DFT results

## FePd₅, (010) thin film, ≈11-Å-thick layer
WC results
net spin moment: 0.79 Bohr magnetons per atom

## rhombohedral Ce₂SeF₄ (space group R3̄m, #166)
GGA-PBEsol results
net spin moment: 0.29 Bohr magnetons per atom

## HfTa₂Mn₃, (110) thin film, approximately 9 Å thick, with Fe on the outermost Mn sites
r²SCAN results
net spin moment: 0.32 Bohr magnetons per atom

## monoclinic MgSnFeF₆ (space group C2, #5), (100) slab, 7.9 Å thin film
HSE results
net spin moment: 0.44 Bohr magnetons per atom

## K3NiO2 (space group P42/mnm), (100) surface, 12.0 Å film
HSE results
net spin moment: 0.17 Bohr magnetons per atom

## tetragonal CrMn₂Co (space group P4/mmm, #123), (110) slab, 8.1 Å thin film
LDA results
remark: doubtful
net spin moment: 1.10 Bohr magnetons per atom

## YFe₄Ge₂, (100) thin film, ≈7-Å-thick layer
BEEF-vdW results
net spin moment: 0.71 Bohr magnetons per atom

## Y2FeGa6, (111) film, about 15 Å thick (on the ordered crystal's own axes), with In for the outermost Ga
GGA-PBEsol results
net spin moment: 0.23 Bohr magnetons per atom

## tetragonal MnFe₂Ni (space group P4mm, #99), (110) slab, 6.9 Å thin film
HISS results
net spin moment: 2.67 Bohr magnetons per atom

## tetragonal Pd₄Fe₇PtCo₄Ni₄ (space group I4mm, #107)
r²SCAN results
net spin moment: 1.62 Bohr magnetons per atom

## monoclinic Ni₂Co₈Pt (space group C2/m, #12)
r²SCAN results
net spin moment: 1.51 Bohr magnetons per atom

## monoclinic VFe₂Pt₂ (space group C2/m, #12), (001) slab, 8.5 Å thin film
r²SCAN results
remark: doubtful
net spin moment: 0.89 Bohr magnetons per atom

## cubic Sr₂UCoO₆ (space group Fm3̄m, #225)
GGA-PBEsol results
remark: doubtful
net spin moment: 0.30 Bohr magnetons per atom

## MnCu2Al Heusler alloy (space group Fm-3m), (110) surface, 6.2 Å film
r²SCAN results
net spin moment: 1.02 Bohr magnetons per atom

## elpasolite K₂NaCrF₆, (110) slab, 5.8 Å thin film
LDA results
net spin moment: 0.30 Bohr magnetons per atom

## tetragonal FeCu₈ (space group I4/mmm, #139), (100) slab, 7.6 Å thin film
EV93 results
remark: not the ground state
net spin moment: 0.33 Bohr magnetons per atom

## TiVRuSn (space group F-43m), (110) surface, 11.1 Å film
LDA results
net spin moment: 0.61 Bohr magnetons per atom

## cubic FeRhPdZn (space group F4̄3m, #216)
GGA-PBEsol results
net spin moment: 0.99 Bohr magnetons per atom

## tetragonal FeNi₅ (space group P4/mmm, #123), (110) slab, 6.9 Å thin film
LDA results
net spin moment: 0.99 Bohr magnetons per atom

## UIrSi3 (space group I4mm), (100) surface, 4.1 Å film
LDA results
net spin moment: 0.36 Bohr magnetons per atom

## tetragonal VSiSb (space group P4/nmm, #129), (100) slab, 7.0 Å thin film
HSE results
net spin moment: 0.34 Bohr magnetons per atom

## orthorhombic Cr₅Fe₃ (space group Cmmm, #65), (010) slab, 7.9 Å thin film
EV93 results
remark: doubtful: the cells may be in different spin or electronic states, so their differences needn't come from the stated change
net spin moment: 0.78 Bohr magnetons per atom

## VPt2SSe5 (space group Cm)
rVV10 results
net spin moment: 0.12 Bohr magnetons per atom

## NiGeO3 (space group R-3)
LDA+U+SOC results
net spin moment: 0.40 Bohr magnetons per atom

## monoclinic Li₃OsO₄ (space group C2/m, #12), (010) slab, 4.3 Å thin film
r2SCAN+D3(BJ) results
remark: not the ground state
net spin moment: 0.21 Bohr magnetons per atom

## cubic MgYCo₄ (space group F4̄3m, #216)
WC results
net spin moment: 0.78 Bohr magnetons per atom

## cubic TiCoNiGa (space group F4̄3m, #216)
GGA-PBEsol results
net spin moment: 0.05 Bohr magnetons per atom

## ZrIr₂Si, (001) thin film, around 10 Å in thickness, indices relative to the ordered structure's axes, outermost Ir exchanged for Co
MS-PBEl results
net spin moment: 0.18 Bohr magnetons per atom

## Cr2Ag2SbS6 (space group C2/m)
HSE results
net spin moment: 0.45 Bohr magnetons per atom

## monoclinic MnFe₂Pt₈ (space group C2/m, #12), (001) slab, 11.8 Å thin film
r2SCAN+rVV10 results
net spin moment: 1.22 Bohr magnetons per atom

## V2CdCl6 (space group C2/m), sheet, 2 layers
HISS results
remark: not the ground state
net spin moment: 0.67 Bohr magnetons per atom

## NbV₂Ga₂, (001) thin film, approximately 10 Å in thickness, {110}-oriented in the parent tetragonal frame, titanium in place of the outermost vanadium
r²SCAN results
remark: doubtful
net spin moment: 0.23 Bohr magnetons per atom